Computed values

[optB88-vdW//r2SCAN+rVV10] a-HfO2 slab with 6.7 surface OH per nm², octylphosphonic acid adsorbed, A = 2.39 nm² per cell (remark: not checked against measurements; one patch of a glass that a learned potential made): molecular adsorption energy (negative if bound) = -2.37 eV